First-principles data

At the WC level, ordered AlSb$_{0.5}$As$_{0.5}$ (P$\bar{4}$m2) (remark: doubtful: it includes the strain energy of another functional's geometry) shows an enthalpy of mixing ΔH$_{mix}$ from the F$\bar{4}$3m end members AlAs and AlSb of 32.90 meV atom⁻¹.